First-principles data

Compound  Symmetry  Case  Theory  Remark  Result
Co4 Ni3(100)  Immm, No. 71  d_slab = 3.6 Å  r2SCAN  -  magnetic moment per atom 1.53 μB per atom
Zn3As2O6  P21/c  -  optB86b-vdW  doubtful: it includes the strain energy of another functional's geometry  ΔH_f -1.48 eV atom⁻¹
H6Cu3ZnO6Cl2  P-3m1  neutral Zn-on-Cu antisite, 36-atom cell  PBEsol+DMFT  -  largest lasting magnetic moment of any d shell in the paramagnetic regime 0.891 μ_B; largest instantaneous d-shell moment m_inst 0.952 μ_B
Hf1 Pb2 Pt5  I4/mmm, No. 139  -  LDA  -  electronic DOS in a window of about ±0.4 eV centered on the Fermi energy 0.478 states/eV per atom
Mn1 Se4 Si1 Tl2(100)  I-42m, No. 121  d_slab = 11.9 Å  PBEsol  not the ground state  largest atomic spin magnetic moment 4.242 μ_B
Cr4 Fe1 Nb5(101)  P4/mmm, No. 123  d_slab = 6.0 Å  PBEsol  -  workfunction 3.93 eV
La1 Mn1 P2 Ru1  I-4m2, No. 119  -  HSE06  -  electronic DOS in a window of about ±0.4 eV centered on the Fermi energy 0.446 states/eV per atom
Cs2 Li1 Sb1  Cmcm, No. 63  -  PBEsol  -  calculated VBM–CBM gap 0.96 eV
LiScAuAl  F-43m  (110) surface, 6.8 Å film  WC  doubtful: it includes the strain energy of another functional's geometry  surface energy γ 1.46 J/m^2
ordered Cd0.75Hg0.25Te  Amm2, No. 38  Se at the Te position (SeTe) (next to 4 Cd), site fraction 1/16  LDA  doubtful: it includes the strain energy of another functional's geometry  energy of substitution -0.29 eV
GaAlAs2  P1  neutral Al vacancy (site 1 of 3), 24-atom cell, from the pure elements  SCAN  doubtful: it includes the strain energy of another functional's geometry  defect formation energy 4.11 eV
Be1 Hg6 Te7  R3, No. 146  Zn at the Hg position (ZnHg) (site 1 of 2), site fraction 1/12  SevenNet-l3i5 (machine-learned potential)  -  energy of substitution -0.58 eV
Ga1 Hf2 Pt9  P4/mmm, No. 123  neutral Pt vacancy (VPt) (site 2 of 4), simulation box of 24 atoms  r2SCAN  -  electronic DOS in a window of about ±0.4 eV centered on the Fermi energy 0.367 states/eV per atom
L12 TiPt3  Pm-3m, No. 221  La at the Ti position (LaTi), site fraction 1/8  HSE06  doubtful  energy of substitution 0.52 eV
CsInBiH  P3m1  -  PET-MAD-S 1.6 (machine-learned potential)  -  bulk elastic modulus 21 GPa
Pt2 Te1(0001)  P6_3/mmc, No. 194  d_slab = 17.4 Å  mBEEF  doubtful: it includes the strain energy of another functional's geometry  surface energy γ 1.91 J/m^2
In3 La5(101)  I4/mcm, No. 140  d_slab = 8.3 Å  PBEsol  -  surface energy γ 0.89 J/m^2
Al1 Ca1 Zn3  I4mm, No. 107  -  r2SCAN+rVV10  -  electronic DOS in a window of about ±0.4 eV centered on the Fermi energy 0.390 states/eV per atom
K2NiF4-type Ca2SiO4  I4/mmm  K substituting for Ca, 1 in 10  PBEsol  doubtful: the moment doesn't fit the electron count, so bands are partly filled on this k-mesh  net spin magnetization integrated over the cell 0.703 μ_B; largest atomic spin magnetic moment 0.051 μ_B
In1 Sb1 Sn1  P3m1, No. 156  -  r2SCAN+rVV10  doubtful  electronic DOS in a window of about ±0.4 eV centered on the Fermi energy 0.457 states/eV per atom
Cs1 Te1 Tl1(11-20)  P3m1, No. 156  d_slab = 14.9 Å  LDA  -  calculated E_g^dir 1.254 eV
Hf2 S4 Se2 Zr1  P-3m1, No. 164  neutral Se vacancy (VSe), simulation box of 36 atoms  OFR2  doubtful: the moment doesn't fit the electron count, so bands are partly filled on this k-mesh  net spin magnetization integrated over the cell 1.785 μ_B; largest atomic spin magnetic moment 0.250 μ_B
Hf2 S3 Se3 Zr1  Cm, No. 8  -  LDA  doubtful: it includes the strain energy of another functional's geometry  ΔH_f -1.52 eV atom⁻¹
Ge5 Hf10 Mo1  Amm2, No. 38  dopants far apart  HISS  -  electronic DOS in a window of about ±0.4 eV centered on the Fermi energy 0.471 states/eV per atom